Fe-Mn-Pt compound FeMn$_{2}$Pt (No. 123) / PBEsol (remark: doubtful) / lowest optical phonon frequency at Γ (imaginary shown as negative) 125.2 1/cm